Simulation summary

[DFT-HSE06] Ca2RuCuZn6 (C2/m) (remark: doubtful: it includes the strain energy of another functional's geometry): energy of formation = -0.12 eV/atom
[DFT-PBEsol] V4MnAl (P4/mmm), Ti substituting for V (next to 4 Al, 1 Mn and 9 V), 1 in 16: substitution energy = -0.22 eV
[PET-OMat-S (machine-learned potential)] GaCuCl2I2 (P1, No. 1), point defect V(I)⁰ (site 2 of 2), relative to the pure elements, supercell of 36 atoms: defect formation energy = 2.05 eV
[DFT-PBEsol] potassium calcium tin sulfide (K2CaSn2S4) (C2/m, No. 12): volume = 30.0 Å³/atom
[DFT-r2SCAN] YRh4Ga6 (P-6m2), Pt substituting for Rh (9-fold site), 1 in 12: density of states within about 0.4 eV of the Fermi level = 0.362 states/eV per atom
[PET-OMat-S+D3(BJ) (machine-learned potential)] YSrBS4 (P2_1/m, No. 11), point defect V(S)⁰ (site 2 of 3), relative to the pure elements, supercell of 28 atoms: defect formation energy = 3.97 eV
[mBEEF] Pd2AuBi4 intermetallic (R-3m, No. 166), (10-11)-oriented surface, t_film = 3.9 Å (remark: doubtful: it includes the strain energy of another functional's geometry): surface energy = 0.30 J/m2
[HSE06+D3(BJ)] 4H-tin(IV) sulfide (P6_3mc, No. 186), point defect Ag(Sn), 1 in every 8 substituted: theoretical gap between filled and empty levels = 0.000 eV